Computed values

[HSE12s] Au4Ag2Cd3 (space group C2/m), (010)-plane biaxial strain: -1.6%: DOS within ~0.2 eV of EF = 0.255 states/eV per atom
[r2SCAN meta-GGA] LaCdIn2Al4 (space group P4/mmm), uniaxially strained by +3% along [110]: DOS within ~0.2 eV of EF = 0.344 states/eV per atom, strain energy Es = 2.314 meV per atom, axial stress under uniaxial loading (tensile positive) = 0.980 GPa
[DFT-LDA] RbTiBr3 (space group P6_3/mmc), ε_biax = -2.4% in the (11-20) plane, all other strains zero: DOS within ~0.2 eV of EF = 0.500 states/eV per atom, highest spin moment of any atom = 0.985 Bohr magnetons
[optPBE-vdW] TiZn2Al5 (space group C2/m): DOS within ~0.2 eV of EF = 0.333 states/eV per atom
[GGA-PBEsol] V5ReFe4 (space group P4/mmm): DOS within ~0.2 eV of EF = 1.159 states/eV per atom, spin polarization near EF = 54.17 %, highest spin moment of any atom = 0.949 Bohr magnetons
[SOGGA] HfZrVN2 (space group Cm): DOS within ~0.2 eV of EF = 0.395 states/eV per atom
[r2SCAN meta-GGA] CaIn4As2 (space group C2/m): DOS within ~0.2 eV of EF = 0.314 states/eV per atom
[GGA-PBEsol] YScSe (space group P4/nmm): DOS within ~0.2 eV of EF = 0.797 states/eV per atom
[GGA-PBEsol] Sr2ZrNbO6 (space group C2/m): DOS within ~0.2 eV of EF = 0.237 states/eV per atom, GH = 64.37 GPa, VRH Young's modulus = 171.1 GPa, Poisson's ratio νH in the Hill approximation = 0.329, longitudinal sound speed in the polycrystalline material = 6.670 km/s, vt (polycrystal) = 3.366 km/s
[HSE06 hybrid DFT] YRu2P2 (space group P4/nmm): DOS within ~0.2 eV of EF = 0.372 states/eV per atom
[GGA-PBEsol] VFeAs2 (space group Pmc2_1): DOS within ~0.2 eV of EF = 0.724 states/eV per atom, spin polarization near EF = -12.58 %, GH = 90.91 GPa, VRH Young's modulus = 229.8 GPa, highest spin moment of any atom = 1.157 Bohr magnetons, Poisson's ratio νH in the Hill approximation = 0.264
[HSE06 hybrid DFT] Ti2NiZn5 (space group I4/mmm): DOS within ~0.2 eV of EF = 0.479 states/eV per atom
[GGA-PBEsol] Ni3AgSn2Sb (space group Cm): DOS within ~0.2 eV of EF = 0.464 states/eV per atom
[BEEF-vdW] ThCr2Si2-type SmCo2P2, uniaxially strained by +0.8% along [001]: DOS within ~0.2 eV of EF = 1.658 states/eV per atom, spin polarization near EF = 71.71 %, highest spin moment of any atom = 5.416 Bohr magnetons, strain energy Es = 0.098 meV per atom, axial stress under uniaxial loading (tensile positive) = 0.349 GPa
[LDA (VWN)] HfTiAsSb (space group P63mc): DOS within ~0.2 eV of EF = 0.708 states/eV per atom
[DFT-LDA] antiperovskite Sc3InN (space group Pm-3m), at 6 GPa: DOS within ~0.2 eV of EF = 0.449 states/eV per atom
[GGA-PBEsol] VCo4Ga3 (space group P4/mmm): DOS within ~0.2 eV of EF = 0.784 states/eV per atom, spin polarization near EF = 52.69 %, highest spin moment of any atom = 0.637 Bohr magnetons
[r2SCAN meta-GGA] LiHf3O6 (space group Cm): DOS within ~0.2 eV of EF = 0.301 states/eV per atom
[rVV10] L12 Pt3Ga: DOS within ~0.2 eV of EF = 0.640 states/eV per atom, mean magnitude of the group velocity on the Fermi surface = 3.473 10⁵ m/s
[HSE06 hybrid DFT] CrMnAs2 (space group Pmn2_1), (100)-plane biaxial strain: -0.5% (remark: doubtful: it relaxed to a cell whose proportions differ from the given one's by over 8%): DOS within ~0.2 eV of EF = 0.242 states/eV per atom, spin polarization near EF = 88.17 %, highest spin moment of any atom = 4.152 Bohr magnetons, strain energy Es = 0.333 meV per atom, average in-plane stress (tensile positive) = -0.642 GPa
[LAK] WCl3 (space group Pm-3m) (remark: doubtful: a missing or small moment may come from starting with too little spin, or none): DOS within ~0.2 eV of EF = 1.023 states/eV per atom, mean magnitude of the group velocity on the Fermi surface = 4.025 10⁵ m/s
[PBEsol+SOC] CmO2 (space group Fm-3m) (remark: doubtful): DOS within ~0.2 eV of EF = 0.605 states/eV per atom
[r²SCAN+SOC] Ti2CSn (space group P6_3/mmc), same cell size and shape as Ti2CGe: DOS within ~0.2 eV of EF = 0.374 states/eV per atom
[HSE06 hybrid DFT] HfTiN (space group P4/nmm): DOS within ~0.2 eV of EF = 0.341 states/eV per atom, GH = 128.3 GPa, VRH Young's modulus = 318.7 GPa, single-crystal elastic constant C11 = 367.8 GPa, single-crystal elastic constant C12 = 138.6 GPa, single-crystal elastic constant C13 = 134.6 GPa
[vdW-DF-cx] Hf2Nb2WC5 (space group R3m), +1.6% biaxial strain in the (0001) plane: DOS within ~0.2 eV of EF = 0.277 states/eV per atom
[GGA-PBEsol] UNiC2 (space group P4/nmm): DOS within ~0.2 eV of EF = 1.283 states/eV per atom, spin polarization near EF = 2.31 %, highest spin moment of any atom = 0.265 Bohr magnetons
[HSE06 hybrid DFT] TaCoGe2 (space group P4/nmm): DOS within ~0.2 eV of EF = 0.305 states/eV per atom, GH = 117.3 GPa, VRH Young's modulus = 290.9 GPa, single-crystal elastic constant C11 = 314.4 GPa, single-crystal elastic constant C12 = 138.9 GPa, single-crystal elastic constant C13 = 120.9 GPa
[GGA-PBEsol] Ni4BGe (space group P4/mmm), on the lattice of Ni4BSi: DOS within ~0.2 eV of EF = 0.323 states/eV per atom, GH = 57.39 GPa, VRH Young's modulus = 159.8 GPa, single-crystal elastic constant C11 = 313.5 GPa, single-crystal elastic constant C12 = 206.8 GPa, single-crystal elastic constant C13 = 214.7 GPa
[SCAN+rVV10] Ta4N5 (space group I4/m): DOS within ~0.2 eV of EF = 0.165 states/eV per atom
[DFT-LDA] NbIrGa5 (space group P4/mmm), same cell size and shape as ZrIrGa5: DOS within ~0.2 eV of EF = 0.513 states/eV per atom
[HSE06 hybrid DFT] hcp Al (space group P63/mmc), +0.8% uniaxial strain along [0001]: DOS within ~0.2 eV of EF = 0.366 states/eV per atom, mean magnitude of the group velocity on the Fermi surface = 16.93 10⁵ m/s
[HSE12s] RhPd3 (space group Pmmn): DOS within ~0.2 eV of EF = 0.457 states/eV per atom, spin polarization near EF = -67.69 %, highest spin moment of any atom = 1.821 Bohr magnetons